First-principles data

As on Ga's site next to Be on Ga's site in zinc-blende GaAs in F-43m (charge +1) was studied in r2SCAN (remark: such values missed their lab check; one k-point can split like atoms by about 0.3 eV), where its As 3d binding energy shift relative to defect-free bulk in the initial-state approximation (single atom 1.4 Å from the defect centre) equals 0.82 eV, its As 3d binding energy shift relative to defect-free bulk in the initial-state approximation (single atom 2.0 Å from the defect centre) equals 2.39 eV, its mean initial-state As 3d binding energy shift of 2 atoms at 3.0 Å from the defect centre, relative to the pristine crystal equals -0.08 eV, its mean initial-state As 3d binding energy shift of 2 atoms at 3.2 Å from the defect centre, relative to the pristine crystal equals 0.99 eV, its As 3d binding energy shift relative to defect-free bulk in the initial-state approximation (single atom 4.0 Å from the defect centre) equals -0.08 eV and its As 3d binding energy shift relative to defect-free bulk in the initial-state approximation (single atom 4.3 Å from the defect centre) equals 1.01 eV.
Within r2SCAN, Ga-site Ru in CuAu-I ordered As₂GaIn ((001) layers occupied alternately by In and Ga (in practice a mostly random solid solution), charge q = +1) (remark: such values missed their lab check; one k-point can split like atoms by about 0.3 eV) is found to have a mean initial-state As 3d binding energy shift of 4 atoms at 2.4 Å from the defect centre, relative to the pristine crystal of 0.43 eV.